Calculated properties

At the PBE level, a sheet of Pb2Si4As3P3 (on the lattice of Si4Ge2As3P3) (remark: doubtful) shows an electron affinity of 4.09 eV.

According to PBEsol, a 2D form of CdCl2 has an electron affinity of 3.94 eV.

At the r²SCAN+rVV10 level, a sheet of In5GaSe6 (remark: doubtful) shows an electron affinity of 4.09 eV.

According to HSE06@PBE, a 2D form of Ge2SSe has an electron affinity of 3.14 eV.

At the PBEsol level, a 2D form of CrOCl shows an electron affinity of 4.88 eV.

At the HSE06 level, a 2D form of GeBiSbTe4 (strained +1.2% along both in-plane axes) (remark: doubtful) shows an electron affinity of 5.11 eV.

According to RPBE, a 2D form of CdF2 (uniaxial ε = +3.2% along the shortest lattice translation) has an electron affinity of 4.59 eV.

At the LDA level, a 2D form of PtS2 shows an electron affinity of 4.76 eV.

According to PBEsol, a sheet of Sn3PbO4 (-0.8% uniaxial strain in its plane, at right angles to a shortest lattice vector) (remark: doubtful) has an electron affinity of 2.69 eV.

According to HSE06@PBE, a sheet of GeSb2SeTe3 (remark: doubtful) has an electron affinity of 4.53 eV.

According to PBE, a 2D form of WMoSe4 has an electron affinity of 3.76 eV.

At the PBE level, a sheet of Ge2PtS3Se3 (+0.5% biaxial strain in its plane) (remark: doubtful) shows an electron affinity of 4.97 eV.

At the PBE level, a 2D form of TiSn3S8 (in the unit cell of ZrSn3S8) shows an electron affinity of 5.96 eV.

According to r2SCAN, a 2D form of WMoS4 has an electron affinity of 4.22 eV.

At the r2SCAN level, a 2D form of SbI3 (strained -0.8% along both in-plane axes) shows an electron affinity of 3.87 eV.

According to LDA, a sheet of SnGeO2 has an electron affinity of 4.16 eV.

At the HSE06 level, a 2D form of CaCdCl4 shows an electron affinity of 3.28 eV.

At the HSE06 level, a 2D form of PbSnO2 (uniaxial strain of +2% in the sheet plane, transverse to the shortest primitive vector, no Poisson relaxation) shows an electron affinity of 1.96 eV.

At the PW91 level, a sheet of NiO2 (+3% biaxial strain in its plane) shows an electron affinity of 6.95 eV.

According to HSE06@PBE, a sheet of CdSn3O4 (on the lattice of PbSn3O4) (remark: doubtful) has an electron affinity of 2.58 eV.

At the PBE level, a 2D form of BiInSe3 (uniaxial strain of +3.6% in the sheet plane, transverse to the shortest primitive vector, no Poisson relaxation) shows an electron affinity of 5.12 eV.

At the LDA level, a 2D form of GeSb2Se4 (remark: doubtful) shows an electron affinity of 5.53 eV.

According to LDA, a 2D form of Bi2S3 (uniaxial Δa/a_0 = +6% at fixed transverse dimensions, with a the shortest lattice vector) has an electron affinity of 5.94 eV.

According to PBEsol, a 2D form of PbCl2 has an electron affinity of 4.27 eV.

According to HSE03, a sheet of PbO (-2.4% uniaxial strain in its plane, at right angles to a shortest lattice vector) has an electron affinity of 1.85 eV.

At the r2SCAN level, a sheet of Mo2S3Se (+1.2% biaxial strain in its plane) (remark: doubtful) shows an electron affinity of 4.68 eV.

At the HSE06 level, a 2D form of Ga2SeS (uniaxial ε = -1% along the shortest lattice translation) (remark: doubtful) shows an electron affinity of 3.43 eV.

According to PBE, a 2D form of BiSbS3 (strained +1.6% along both in-plane axes) (remark: doubtful) has an electron affinity of 5.54 eV.

According to LDA, a sheet of ZrSSe (remark: doubtful) has an electron affinity of 5.24 eV.

At the PBE level, a 2D form of HgZnCl4 shows an electron affinity of 4.90 eV.

According to HSE03, a sheet of InGaSe2 (remark: doubtful) has an electron affinity of 3.88 eV.

According to LDA+U, a 2D form of CoNiBr4 has an electron affinity of 5.12 eV.